Computed values

Within DFT-r2SCAN, an O atom (neighbours Ga at 1.81 Å (which has 3 O), In at 2.07 Å (5 O), In at 2.17 Å (6 O); 2.75 Å from the defect) at an O vacancy (charge +1; the missing O was bonded to 2 Ga and 1 Zn; nearest metals Ga at 1.7 Å, Ga at 1.8 Å, Zn at 2.0 Å, Ga at 2.7 Å and Zn at 3.4 Å) in amorphous In-Ga-Zn oxide (In:Ga:Zn = 1:3:2) (remark: a learned potential made the glass; this form is never the stable one in HSE06) is found to have a s-orbital spin population in the atom's PAW sphere of 0.003 electrons and a p component of the local spin magnetization in the PAW sphere of 0.041 electrons.

Within LAK on r2SCAN geometries, an O atom (neighbours Ga at 1.82 Å (which has 3 O), Zn at 1.87 Å (4 O), Zn at 1.95 Å (4 O); 3.23 Å from the defect) at an O vacancy holding one H (charge 0; as H on metal; the missing O was bonded to 1 Ga and 3 Zn; nearest metals Zn at 1.8 Å, Ga at 1.8 Å, Zn at 2.9 Å, Zn at 3.4 Å and Zn at 3.4 Å) in a-InGaZnO (In:Ga:Zn = 1:1:2) (remark: a learned potential made the glass; this form is never the stable one in HSE06) is found to have a s-orbital spin population in the atom's PAW sphere of 0.006 electrons and a p component of the local spin magnetization in the PAW sphere of 0.091 electrons.

Within HSE06 on r2SCAN geometries, an O atom (neighbours Ga at 1.86 Å (which has 4 O), Zn at 1.92 Å (4 O), Zn at 2.15 Å (4 O), Zn at 2.27 Å (4 O); 2.61 Å from the defect) at an O vacancy (charge +1; the missing O was bonded to 4 Zn; nearest metals Zn at 1.7 Å, Zn at 2.1 Å, Zn at 2.1 Å, Zn at 2.6 Å and Zn at 3.2 Å) in amorphous ternary oxide containing gallium and zinc in a mole ratio of 1 to 2 (remark: a learned potential made the glass; this form is never the stable one in HSE06) is found to have a s-orbital spin population in the atom's PAW sphere of 0.011 electrons and a p component of the local spin magnetization in the PAW sphere of 0.033 electrons.

Within HSE06 on r2SCAN geometries, an H atom (neighbours Zn at 1.60 Å (which has 3 O), Zn at 1.70 Å (3 O); nearest O at 2.72 and 2.73 Å) at an O vacancy holding one H (charge 0; as H on metal; the missing O was bonded to 4 Zn; nearest metals Zn at 1.7 Å, Zn at 2.1 Å, Zn at 2.2 Å, Zn at 2.7 Å and Ga at 3.2 Å) in amorphous ternary oxide containing gallium and zinc in a mole ratio of 1 to 5 (remark: a learned potential made the glass; it may ionize in a larger cell; this form is never the stable one in HSE06) is found to have a s-orbital spin population in the atom's PAW sphere of 0.014 electrons.

Within LAK on r2SCAN geometries, a Zn atom (neighbours O at 2.04, 2.10, 2.14 and 2.16 Å; H at 1.70 Å; nearest metal Zn at 2.76 Å; 1.7 Å from the defect) at an O vacancy holding one H (charge 0; as H on metal; the missing O was bonded to 2 In and 1 Zn; nearest metals In at 2.0 Å, In at 2.0 Å, Zn at 3.0 Å, Zn at 3.3 Å and In at 3.7 Å) in amorphous ternary oxide containing indium and zinc in a mole ratio of 2 to 1 (remark: a learned potential made the glass; it may ionize in a larger cell; this form is never the stable one in HSE06) is found to have a s-orbital spin population in the atom's PAW sphere of 0.004 electrons, a p component of the local spin magnetization in the PAW sphere of 0.006 electrons and a d-projected spin population within the atomic PAW sphere of 0.002 electrons.

A Ga atom (neighbours O at 1.81, 1.84, 1.84 and 1.91 Å; nearest metal In at 2.93 Å; 2.99 Å from the defect) at interstitial H (charge 0; as H on metal; nearest metals Zn at 1.8 Å, Zn at 2.7 Å, Ga at 3.0 Å, Ga at 3.3 Å and Ga at 3.3 Å) in glassy InGaZnO$_4$ was studied in HSE06 on r2SCAN geometries (remark: a learned potential made the glass; this form is never the stable one in HSE06), where its s-orbital spin population in the atom's PAW sphere equals -0.001 electrons, its p component of the local spin magnetization in the PAW sphere equals -0.002 electrons and its d-projected spin population within the atomic PAW sphere equals 0.000 electrons.

An O atom (neighbours Ga at 1.85 Å (which has 4 O), Ga at 1.88 Å (4 O), Zn at 2.05 Å (5 O); 2.89 Å from the defect) at an O vacancy holding one H (charge 0; as H on metal; the missing O was bonded to 1 In and 2 Ga; nearest metals In at 1.7 Å, Ga at 1.8 Å, In at 2.7 Å, Ga at 2.8 Å and Ga at 3.3 Å) in a-InGaZnO (In:Ga:Zn = 1:2:1) was studied in LAK on r2SCAN geometries (remark: a learned potential made the glass; it may ionize in a larger cell; this form is never the stable one in HSE06), where its s-orbital spin population in the atom's PAW sphere equals 0.011 electrons and its p component of the local spin magnetization in the PAW sphere equals 0.062 electrons.

Within LAK on r2SCAN geometries, an In atom (neighbours O at 2.08, 2.10, 2.11, 2.11 and 2.32 Å; nearest metal Ga at 3.02 Å; 2.17 Å from the defect) at an O vacancy (charge +1; the missing O was bonded to 4 In; nearest metals In at 2.2 Å, In at 2.3 Å, In at 2.3 Å, Ga at 3.3 Å and Ga at 3.6 Å) in amorphous ternary oxide containing indium and gallium in a mole ratio of 1 to 2 (remark: a learned potential made the glass; it may ionize in a larger cell; this form is never the stable one in HSE06) is found to have a s-orbital spin population in the atom's PAW sphere of 0.011 electrons, a p component of the local spin magnetization in the PAW sphere of 0.001 electrons and a d-projected spin population within the atomic PAW sphere of 0.001 electrons.

A Zn atom (neighbours O at 1.90, 1.94, 1.95 and 2.03 Å; nearest metal Zn at 2.92 Å; 4.0 Å from the defect) at an O vacancy holding two H (charge +1; as two H on metals; the missing O was bonded to 1 In and 3 Zn; nearest metals In at 1.9 Å, Zn at 2.1 Å, Zn at 2.2 Å, Zn at 2.4 Å and In at 3.3 Å) in amorphous ternary oxide containing indium and zinc in a mole ratio of 1 to 3 was studied in DFT-r2SCAN (remark: a learned potential made the glass; the structure isn't a minimum in HSE06; this form is never the stable one in HSE06), where its s-orbital spin population in the atom's PAW sphere equals -0.003 electrons, its p component of the local spin magnetization in the PAW sphere equals 0.000 electrons and its d-projected spin population within the atomic PAW sphere equals 0.016 electrons.

Within DFT-r2SCAN, a Zn atom (neighbours O at 1.87, 1.96 and 1.98 Å; nearest metal Zn at 2.86 Å; 1.7 Å from the defect) with the most spin in its sphere at an O vacancy (charge +1; the missing O was bonded to 1 Ga and 3 Zn; nearest metals Zn at 1.7 Å, Zn at 1.9 Å, Zn at 2.2 Å, Zn at 2.9 Å and Ga at 2.9 Å) in amorphous In-Ga-Zn oxide (In:Ga:Zn = 1:3:6) (remark: a learned potential made the glass; this form is never the stable one in HSE06) is found to have a s-orbital spin population in the atom's PAW sphere of 0.037 electrons, a p component of the local spin magnetization in the PAW sphere of 0.042 electrons and a d-projected spin population within the atomic PAW sphere of 0.008 electrons.

Within DFT-r2SCAN, an In atom (neighbours O at 2.08, 2.10, 2.11, 2.23, 2.24 and 2.33 Å; nearest metal Ga at 2.96 Å; 3.99 Å from the defect) at an O vacancy holding one H (charge 0; as H on metal; the missing O was bonded to 3 Ga; nearest metals Ga at 1.6 Å, Ga at 1.9 Å, Ga at 2.3 Å, Ga at 3.4 Å and Ga at 3.6 Å) in amorphous ternary oxide containing indium and gallium in a mole ratio of 1 to 5 (remark: a learned potential made the glass; this form is never the stable one in HSE06) is found to have a s-orbital spin population in the atom's PAW sphere of 0.001 electrons, a p component of the local spin magnetization in the PAW sphere of -0.001 electrons and a d-projected spin population within the atomic PAW sphere of 0.000 electrons.

Within DFT-r2SCAN, a Zn atom (neighbours O at 1.88, 1.97 and 2.04 Å; nearest metal Zn at 2.82 Å; 2.09 Å from the defect) at an O vacancy (charge +1; the missing O was bonded to 1 In, 1 Ga and 2 Zn; nearest metals Zn at 2.1 Å, Zn at 2.1 Å, In at 2.5 Å, Ga at 2.9 Å and Ga at 3.2 Å) in a-InGaZnO (In:Ga:Zn = 3:1:2) (remark: a learned potential made the glass; it may ionize in a larger cell; this form is never the stable one in HSE06) is found to have a s-orbital spin population in the atom's PAW sphere of 0.036 electrons, a p component of the local spin magnetization in the PAW sphere of 0.032 electrons and a d-projected spin population within the atomic PAW sphere of 0.006 electrons.

An O atom (neighbours Zn at 1.97 Å (which has 4 O), In at 2.15 Å (5 O), In at 2.19 Å (5 O), In at 2.34 Å (6 O); 2.63 Å from the defect) at an O vacancy holding two H (charge +1; as two H on metals; the missing O was bonded to 4 In and 1 Zn; nearest metals Zn at 1.9 Å, In at 2.4 Å, In at 2.6 Å, In at 2.8 Å and In at 2.8 Å) in amorphous ternary oxide containing indium and zinc in a mole ratio of 5 to 1 was studied in LAK on r2SCAN geometries (remark: a learned potential made the glass; the structure isn't a minimum in HSE06; this form is never the stable one in HSE06), where its s-orbital spin population in the atom's PAW sphere equals 0.002 electrons and its p component of the local spin magnetization in the PAW sphere equals 0.057 electrons.

A Zn atom (neighbours O at 2.00, 2.02, 2.03, 2.10 and 2.17 Å; H at 1.83 Å; nearest metal Ga at 2.75 Å; 1.83 Å from the defect) at interstitial H (charge 0; as H on metal; nearest metals Zn at 1.8 Å, In at 2.4 Å, Ga at 2.7 Å, In at 3.0 Å and Ga at 3.1 Å) in a-InGaZnO (In:Ga:Zn = 10:1:1) was studied in LAK on r2SCAN geometries (remark: a learned potential made the glass; this form is never the stable one in HSE06), where its s-orbital spin population in the atom's PAW sphere equals -0.007 electrons, its p component of the local spin magnetization in the PAW sphere equals -0.002 electrons and its d-projected spin population within the atomic PAW sphere equals 0.057 electrons.

A Zn atom (neighbours O at 1.97, 1.98, 2.15 and 2.20 Å; nearest metal In at 3.06 Å; 2.03 Å from the defect) at an O vacancy (charge +1; the missing O was bonded to 3 In and 1 Zn; nearest metals Zn at 2.0 Å, In at 2.1 Å, In at 2.6 Å, In at 3.1 Å and Zn at 3.6 Å) in a-InGaZnO (In:Ga:Zn = 4:2:3) was studied in DFT-r2SCAN (remark: a learned potential made the glass; it may ionize in a larger cell; this form is never the stable one in HSE06), where its s-orbital spin population in the atom's PAW sphere equals 0.017 electrons, its p component of the local spin magnetization in the PAW sphere equals 0.010 electrons and its d-projected spin population within the atomic PAW sphere equals 0.002 electrons.

Within HSE06 on r2SCAN geometries, a Zn atom (neighbours O at 1.86, 1.90 and 1.97 Å; nearest metal Ga at 2.83 Å; 2.01 Å from the defect) at an O vacancy (charge +1; the missing O was bonded to 1 In, 1 Ga and 1 Zn; nearest metals Ga at 1.7 Å, Zn at 2.0 Å, In at 2.1 Å, In at 3.3 Å and Zn at 3.4 Å) in a-InGaZnO (In:Ga:Zn = 2:1:2) (remark: a learned potential made the glass; the structure isn't a minimum in HSE06; this form is never the stable one in HSE06) is found to have a s-orbital spin population in the atom's PAW sphere of 0.006 electrons, a p component of the local spin magnetization in the PAW sphere of 0.028 electrons and a d-projected spin population within the atomic PAW sphere of 0.020 electrons.

An O atom (neighbours Zn at 1.93 Å (which has 4 O), Zn at 1.95 Å (4 O), Zn at 1.95 Å (4 O), Zn at 2.31 Å (5 O); 2.36 Å from the defect) with the most spin in its sphere at interstitial H (charge 0; as H on metal; nearest metals Zn at 1.8 Å, Zn at 2.0 Å, In at 2.4 Å, Zn at 2.6 Å and In at 3.0 Å) in amorphous In-Ga-Zn oxide (In:Ga:Zn = 1:1:4) was studied in LAK on r2SCAN geometries (remark: a learned potential made the glass; the structure isn't a minimum in HSE06; this form is never the stable one in HSE06), where its s-orbital spin population in the atom's PAW sphere equals 0.005 electrons and its p component of the local spin magnetization in the PAW sphere equals 0.205 electrons.

Within DFT-r2SCAN, a Ga atom (neighbours O at 1.84, 1.85, 1.87 and 1.89 Å; nearest metal Ga at 3.02 Å; 4.6 Å from the defect) at an O vacancy (charge +1; the missing O was bonded to 1 Ga and 2 Zn; nearest metals Ga at 1.6 Å, Zn at 1.9 Å, Zn at 1.9 Å, Zn at 3.4 Å and Zn at 3.5 Å) in amorphous Ga-Zn oxide (Ga:Zn = 1:1) (remark: a learned potential made the glass; this form is never the stable one in HSE06) is found to have a s-orbital spin population in the atom's PAW sphere of 0.004 electrons, a p component of the local spin magnetization in the PAW sphere of 0.003 electrons and a d-projected spin population within the atomic PAW sphere of 0.001 electrons.

An H atom (neighbours Ga at 1.68 Å (which has 4 O), In at 1.88 Å (4 O); nearest O at 2.43 and 2.44 Å) at an O vacancy holding one H (charge 0; as H on metal; the missing O was bonded to 2 In and 1 Ga; nearest metals In at 2.0 Å, In at 2.1 Å, In at 3.4 Å, In at 3.5 Å and In at 3.7 Å) in amorphous ternary oxide containing indium and gallium in a mole ratio of 3 to 1 was studied in DFT-r2SCAN (remark: a learned potential made the glass; this form is never the stable one in HSE06), where its s-orbital spin population in the atom's PAW sphere equals 0.003 electrons.

An H atom (neighbours Ga at 1.56 Å (which has 2 O); nearest O at 2.41 and 2.59 Å) at an O vacancy holding one H (charge 0; as H on metal; the missing O was bonded to 3 Ga; nearest metals Ga at 1.1 Å, Ga at 1.8 Å, Ga at 3.0 Å, Ga at 3.5 Å and Ga at 3.7 Å) in amorphous Ga2O3 was studied in LAK on r2SCAN geometries (remark: a learned potential made the glass; this form is never the stable one in HSE06), where its s-orbital spin population in the atom's PAW sphere equals 0.077 electrons.

An In atom (neighbours O at 2.06, 2.15, 2.20, 2.22 and 2.52 Å; nearest metal Ga at 3.04 Å; 1.91 Å from the defect) with the most spin in its sphere at an O vacancy (charge +1; the missing O was bonded to 3 In and 1 Ga; nearest metals In at 1.9 Å, Ga at 2.2 Å, In at 2.7 Å, In at 3.4 Å and In at 3.6 Å) in a-InGaZnO (In:Ga:Zn = 2:1:1) was studied in LAK on r2SCAN geometries (remark: a learned potential made the glass; this form is never the stable one in HSE06), where its s-orbital spin population in the atom's PAW sphere equals 0.068 electrons, its p component of the local spin magnetization in the PAW sphere equals 0.061 electrons and its d-projected spin population within the atomic PAW sphere equals 0.013 electrons.

Within HSE06 on r2SCAN geometries, an O atom (neighbours Ga at 1.80 Å (which has 3 O), In at 2.13 Å (6 O), In at 2.61 Å (6 O); 3.09 Å from the defect) at an O vacancy (charge +1; the missing O was bonded to 2 In and 2 Ga; nearest metals Ga at 1.8 Å, Ga at 1.9 Å, In at 2.2 Å, In at 2.4 Å and Ga at 3.5 Å) in amorphous In-Ga-Zn oxide (In:Ga:Zn = 3:2:1) (remark: a learned potential made the glass; this form is never the stable one in HSE06) is found to have a s-orbital spin population in the atom's PAW sphere of 0.006 electrons and a p component of the local spin magnetization in the PAW sphere of 0.067 electrons.

Within HSE06 on r2SCAN geometries, a Zn atom (neighbours O at 1.87, 1.91 and 1.93 Å; nearest metal In at 3.05 Å; 1.96 Å from the defect) at an O vacancy holding one H (charge 0; as H on metal; the missing O was bonded to 1 In and 2 Ga; nearest metals In at 1.9 Å, Zn at 2.0 Å, In at 2.4 Å, In at 2.5 Å and Ga at 3.4 Å) in a-InGaZnO (In:Ga:Zn = 4:1:1) (remark: a learned potential made the glass; the structure isn't a minimum in HSE06; this form is never the stable one in HSE06) is found to have a s-orbital spin population in the atom's PAW sphere of 0.003 electrons, a p component of the local spin magnetization in the PAW sphere of 0.016 electrons and a d-projected spin population within the atomic PAW sphere of 0.016 electrons.

An In atom (neighbours O at 2.11, 2.12, 2.17, 2.20 and 2.26 Å; nearest metal In at 3.10 Å; 5.67 Å from the defect) at an O vacancy (charge +1; the missing O was bonded to 3 In; nearest metals In at 1.9 Å, In at 2.2 Å, In at 2.9 Å, Zn at 3.1 Å and Zn at 3.2 Å) in amorphous ternary oxide containing indium and zinc in a mole ratio of 1 to 5 was studied in DFT-r2SCAN (remark: a learned potential made the glass; it may ionize in a larger cell; this form is never the stable one in HSE06), where its s-orbital spin population in the atom's PAW sphere equals 0.001 electrons, its p component of the local spin magnetization in the PAW sphere equals 0.000 electrons and its d-projected spin population within the atomic PAW sphere equals 0.000 electrons.